tetragonal Ga2PAs [P-4m2, #115], (1 0 0) surface, 5.9 Å thick film by PBEsol+D3 -> E_vac − E_CBM 4.87 eV
rhombohedral BAlAsSb [R3m, #160], (11-20) surface, 3.9 Å thick film by PBE+rVV10L -> E_vac − E_CBM 4.03 eV